PET-MAD-S 1.6 (machine-learned potential) run on tetragonal Cd4HgSeTe4 in I-4, No. 82 finished: volume = 33.9 Å³/atom
TM run on Zr3C2 in P-3m1 finished: density of states within about 0.2 eV of the Fermi level = 0.496 states/eV per atom
DFT-PBEsol run on tetragonal Cd4MgSe5 in I-4m2, No. 119 finished: hole mass (harmonic mean over directions) = 0.223 m_e, shear modulus (Hill average) = 15.30 GPa, Young's modulus (Hill average) = 41.72 GPa, elastic constant C11 = 76.72 GPa, elastic constant C12 = 31.96 GPa
PET-MAD-S 1.6 (machine-learned potential) run on CaSrMgMoO6 in F-43m finished: lowest optical phonon at the zone centre (negative if imaginary) = -177.6 cm⁻¹
PET-OMAD-S (machine-learned potential) run on PtAlSn in F-43m finished: shear modulus (Hill average) = 29.41 GPa, Young's modulus (Hill average) = 81.49 GPa, elastic constant C11 = 150.5 GPa, elastic constant C12 = 102.3 GPa, elastic constant C44 = 33.59 GPa, Poisson's ratio (Hill average) = 0.385
DFT-r2SCAN run on orthorhombic HfTaTi2N4 in Pmm2, No. 25 finished: phonon-limited resistivity at 300 K = 29.4 μΩ cm
DFT-PBEsol run on tetragonal CuAl3 in P4/nmm, No. 129, at the lattice parameters of AgAl3 finished: density of states within about 0.2 eV of the Fermi level = 0.363 states/eV per atom
DFT-HSE06 run on CdSn2Br6 in C2/m (remark: doubtful: it includes the strain energy of another functional's geometry) finished: energy of formation = -0.90 eV/atom